r²SCAN gives SrAg10Ga2 [Fmmm] an energy of formation of -0.10 eV/atom.

r²SCAN gives Mg5ZnIn4 [P4/mmm, No. 123] a states at the Fermi level per eV per atom of its element (Zn 3d) of 0.005, a states at the Fermi level per eV per atom of its element (In 5s) of 0.095 and a states at the Fermi level per eV per atom of its element (In 5p) of 0.39.

r²SCAN+rVV10 shifted to the HSE06 gap predicts that C18H26N6O10 [P-1, No. 2] has a refractive index at 589 nm (at 26° from b) of 1.52, a refractive index at 589 nm (nearly perpendicular to the ab plane) of 1.77 and a refractive index at 589 nm (at 31° from a) of 1.82.

r²SCAN gives La2AuGa [Amm2, No. 38] an interband ε2 (0.5 eV) of 66, an interband ε2 (0.75 eV) of 54, an interband ε2 (1 eV) of 41, an interband ε2 (1.25 eV) of 25, an interband ε2 (1.5 eV) of 21 and an interband ε2 (2 eV) of 17.

r²SCAN+U gives Ba3CoO5 [I4/mcm] a bulk modulus of 78 GPa.

r²SCAN+U gives In6PuO12 [R-3] a nearest neighbours (Pu–O) of 2.07 Å and a nearest neighbours (In–O) of 2.10 Å.

r²SCAN predicts that MoNi5 [P-62m, No. 189] has an electrons per atom (filled shells, Mo 4d) of 5.4, a band centre from the Fermi level (filled shells, Mo 4d) of -3.49 eV, an electrons per atom (filled shells, Ni 3d) of 8.8 and a band centre from the Fermi level (filled shells, Ni 3d) of -2.21 eV.

r²SCAN gives Ti4GaAl3 [Pmmm, No. 47] a bulk modulus of 117 GPa.